DFT results

PBEsol gives tetragonal La<sub>2</sub>Ni<sub>4</sub>P<sub>3</sub> (lanthanum nickel phosphide) (space group I-4m2, No. 119) a N(E) within ~0.2 eV of E<sub>F</sub> of 0.291 states/eV per atom, a G<sub>Hill</sub> of 69.08 GPa, an aggregate Young's modulus Y (VRH) of 178.5 GPa, a second-order elastic constant C<sub>11</sub> of 243.5 GPa, a second-order elastic constant C<sub>12</sub> of 85.88 GPa and a second-order elastic constant C<sub>13</sub> of 95.08 GPa.
mBEEF gives tetragonal intermetallic VW<sub>8</sub> (space group I4/mmm, No. 139) a N(E) within ~0.2 eV of E<sub>F</sub> of 0.398 states/eV per atom.
PBEsol gives trigonal RbLiIrCl<sub>6</sub> (rubidium lithium iridium chloride) (space group P312, No. 149) a N(E) within ~0.2 eV of E<sub>F</sub> of 0.761 states/eV per atom, a degree of spin polarisation around E<sub>F</sub> of -72.81 % and a highest spin magnetic moment among all atomic sites of 0.552 μ_B.
LDA gives hexagonal CaPt<sub>3</sub>Si<sub>2</sub> (calcium platinum silicide) (space group P6/mmm, No. 191) a N(E) within ~0.2 eV of E<sub>F</sub> of 0.509 states/eV per atom.
OFR2 predicts that MnP-type ZrTe (space group Pnma, No. 62) has a N(E) within ~0.2 eV of E<sub>F</sub> of 0.407 states/eV per atom.
PBEsol predicts that tetragonal RbAgBr<sub>3</sub> (rubidium silver bromide) (space group I4/m, No. 87) ([100] axis strained uniaxially by +1%) has a N(E) within ~0.2 eV of E<sub>F</sub> of 0.232 states/eV per atom, an E<sub>strained</sub> − E<sub>unstrained</sub> of -0.049 meV per atom and an axial stress under uniaxial loading (tensile positive) of 0.123 GPa.
HSE06 predicts that cubic intermetallic Zr<sub>3</sub>Mo<sub>5</sub> (space group Im-3m, No. 229) has a N(E) within ~0.2 eV of E<sub>F</sub> of 1.073 states/eV per atom.
r2SCAN predicts that orthorhombic intermetallic TiZrCr (space group Imma, No. 74) has a N(E) within ~0.2 eV of E<sub>F</sub> of 1.398 states/eV per atom.
MS-B86bl gives Hf2WAl2Ga (space group C2/m) (+4.5% shear strain between [001] and [010]) a N(E) within ~0.2 eV of E<sub>F</sub> of 0.613 states/eV per atom.
HSE06 gives rhombohedral intermetallic MgLaPd<sub>2</sub> (space group R-3m, No. 166) a N(E) within ~0.2 eV of E<sub>F</sub> of 0.351 states/eV per atom and a mean Fermi velocity ⟨v<sub>F</sub>⟩ of 6.477 10⁵ m/s.
HSE06 gives rutile-type TaO<sub>2</sub> ((110) in-plane biaxial strain of -3.6%) a N(E) within ~0.2 eV of E<sub>F</sub> of 0.207 states/eV per atom.
WC gives orthorhombic intermetallic PuPd (space group Pnma, No. 62) a N(E) within ~0.2 eV of E<sub>F</sub> of 3.956 states/eV per atom, a degree of spin polarisation around E<sub>F</sub> of 87.01 % and a highest spin magnetic moment among all atomic sites of 5.024 μ_B.
r2SCAN predicts that CaIr2In2 (space group I4/mmm) (+1% uniaxial strain along [001]) has a N(E) within ~0.2 eV of E<sub>F</sub> of 0.420 states/eV per atom, an E<sub>strained</sub> − E<sub>unstrained</sub> of 0.648 meV per atom and an axial stress under uniaxial loading (tensile positive) of 0.864 GPa.
SCAN gives rhombohedral Pb<sub>3</sub>Hg<sub>2</sub>S<sub>4</sub>Te (space group R3m, No. 160) (under 6 GPa pressure) a N(E) within ~0.2 eV of E<sub>F</sub> of 0.095 states/eV per atom.
WC+SOC gives cubic LiInGe (lithium indium germanide) (space group F-43m, No. 216) (using the LiInSn cell parameters) a N(E) within ~0.2 eV of E<sub>F</sub> of 0.103 states/eV per atom.
OFR2 gives Ti2PtCuAl2 (space group P-6m2) a N(E) within ~0.2 eV of E<sub>F</sub> of 0.844 states/eV per atom.